First-principles data

A surface Hf atom (bonded to 6 O, and to N of the adsorbate; 1.5 Å below the adsorbate-free surface's top heavy atom) beside the adsorbed product of the step O-H* + O-Zr(NMe2)3* → (O)2Zr(NMe2)2* + HNMe2 (earlier: Zr(NMe2)4 binds at O-H and loses NMe2 as HNMe2) on hydroxylated monoclinic HfO2(-111) surface (2.3 terminal OH/nm², 2.3 bridging OH/nm²) (areal coverage of 0.76 per square nanometer) was studied in r2SCAN ΔSCF on r2SCAN+rVV10 geometries (remark: its lab check passed, but had no case like this; its calibration, in a metal, may not carry over; the product may have lower forms; less sure for a transition metal in a compound), where its Hf 4f7/2 core ionization energy (relative to the vacuum level of the surface with no adsorbate, calibrated using one experimental peak) equals 21.25 eV.